Computed values

Hf2InN2 [P2/m] | rVV10 | density of states within about 0.4 eV of the Fermi energy 0.302 states/eV per atom | G_Hill 52.90 GPa | Young's modulus (Voigt–Reuss–Hill average) 128.8 GPa | maximum zone-centre vibrational frequency of the computational cell 609.9 cm-1 | Hill-averaged Poisson ratio 0.217 | longitudinal wave speed c_L in a polycrystal 3.871 km s⁻¹